First-principles data

r2SCAN meta-GGA gives tetragonal AlPd6Ta (No. 123) (remark: without LO-TO splitting) a highest optical phonon frequency at Γ of 229 cm^-1.
r2SCAN meta-GGA predicts that MgZrF6 (Fm-3m) (remark: without LO-TO splitting) has a highest optical phonon frequency at Γ of 657 cm^-1.
r2SCAN+D3(BJ) predicts that rhombohedral GaRbC2O6 (No. 148) (remark: without LO-TO splitting) has a highest optical phonon frequency at Γ of 1424 cm^-1.
r2SCAN meta-GGA gives trigonal Be2Cd2STe3 (No. 156) (remark: without LO-TO splitting) a highest optical phonon frequency at Γ of 507 cm^-1.
DFT (PBEsol) predicts that cubic Tl2PdF6 (No. 225) (-2.25% uniaxial strain along [110], other dimensions held) (remark: without LO-TO splitting) has a highest optical phonon frequency at Γ of 588 cm^-1.
DFT (PBEsol) predicts that trigonal lanthanum yttrium oxide (No. 164) (+2% uniaxial strain along [0001]) (remark: without LO-TO splitting) has a highest optical phonon frequency at Γ of 533 cm^-1.
HSE06 hybrid DFT predicts that HgZn4Te5 (R3m) (-1.5% uniaxial strain along [1-100]) (remark: without LO-TO splitting) has a highest optical phonon frequency at Γ of 196 cm^-1.
HSE06 hybrid DFT gives trigonal Hg2Mg2S3Se (No. 156) (on the lattice of Mg2Cd2S3Se) (remark: without LO-TO splitting) a highest optical phonon frequency at Γ of 364 cm^-1.
DFT (PBEsol) gives tetragonal GaInCu2 (No. 123) (on the lattice of Ir2InGa) (remark: without LO-TO splitting) a highest optical phonon frequency at Γ of 168 cm^-1.
r2SCAN meta-GGA gives tetragonal PbHf2 (No. 140) (remark: without LO-TO splitting) a highest optical phonon frequency at Γ of 206 cm^-1.
DFT (PBEsol) gives orthorhombic VNbO5 (No. 40) (+1.2% biaxial strain in the (001) plane) (remark: without LO-TO splitting) a highest optical phonon frequency at Γ of 1034 cm^-1.
PET-OMat-S (machine-learned potential) predicts that hexagonal Sr3Na3AsSb2 (No. 189) (at 6 GPa) (remark: without LO-TO splitting) has a highest optical phonon frequency at Γ of 237 cm^-1.
r2SCAN meta-GGA predicts that CaBi2ZrO6 (R-3) (remark: without LO-TO splitting) has a highest optical phonon frequency at Γ of 661 cm^-1.
PET-OMat-S (machine-learned potential) predicts that Y2NiZnSi2 (Pmm2) (at 10 GPa) (remark: without LO-TO splitting) has a highest optical phonon frequency at Γ of 391 cm^-1.
DFT (PBEsol) gives SrCaMgPAs (Cmc21) (remark: without LO-TO splitting) a highest optical phonon frequency at Γ of 339 cm^-1.
DFT (PBEsol) predicts that cubic ZnNaRb2F6 (No. 225) (on the lattice of K2NaZnF6) (remark: without LO-TO splitting) has a highest optical phonon frequency at Γ of 468 cm^-1.